Computed values

Within r2SCAN+rVV10, SiI₄ on fluorinated α-Al₂O₃(0001) with 15.3 bridging F/nm² (undissociated, 0.73 molecules/nm²) is found to have a minimum nonbonded I(ads)···F(surf) distance of 3.56 Å and a largest change in I–Si bond distance upon adsorption of -0.001 Å.